First-principles data

## aqueous conversion of [Zn(S2O3)(H2O)5] (octahedral, singlet, ligand bound by 1 S) to [Zn(S2O3)(H2O)4] (trigonal bipyramidal, singlet, ligand bound by 1 S), balanced by liquid water; ligand, in any protonation state: thiosulfate
r²SCAN-D4/SMD//B3LYP-D4 with no outer waters results
remark: not checked against measurements
standard Gibbs free energy change at 25 °C: 2.0 kJ/mol

## aqueous conversion of [Cu(C2H8N2)(H2O)]⁺ (distorted trigonal planar, singlet, ligand bound by 2 amine N) to [Cu(C2H8N2)(H2O)2]⁺ (T-shaped, singlet, ligand bound by 1 amine N), balanced by liquid water; ligand, in any protonation state: ethylenediamine
ωB97M-V/SMD//B3LYP-D4 with no outer waters results
remark: not checked against measurements
standard Gibbs free energy change at 25 °C: 28.4 kJ/mol

## the aqueous conversion of [CoF2(H2O)4] (octahedral, quartet) to [CoF2(H2O)3] (trigonal bipyramidal, quartet), balanced by liquid water
ωB97M-V/SMD//B3LYP-D4 with no outer waters results
remark: not checked against measurements
standard Gibbs free energy change at 25 °C: 3.7 kJ/mol

## aqueous conversion of [NbO(NH2OH)(OH)3(H2O)] (octahedral, singlet, ligand bound by 1 O on N, protonated at amine N) to [NbO(NH2O)(OH)2(H2O)2] (pentagonal bipyramidal, singlet, ligand bound by 1 O on N and 1 amine N), balanced by liquid water; ligand, in any protonation state: hydroxylamine
ωB97M-V/SMD//B3LYP-D4 with 12 explicit outer waters and a learned potential's vibrations results
remark: not checked against measurements; unsure by about 10 kJ/mol
standard Gibbs free energy change at 25 °C: 2.0 kJ/mol